DFT results

1. IP2S4Sc (space group P4/mmm): LDA (remark: doubtful: it includes the strain energy of another functional's geometry) E_form -0.63 eV atom⁻¹
2. ordered Mg0.5Zn0.5O (space group Cm): MACE-MPA-0 (machine-learned potential) E_form -2.17 eV atom⁻¹
3. I2InNaO6 (space group Pc): PBE+rVV10L (remark: doubtful: it includes the strain energy of another functional's geometry) E_form -0.74 eV atom⁻¹
4. Hf3TiO8 (space group Cmmm): MACE-MPA-0 (machine-learned potential) E_form -3.46 eV atom⁻¹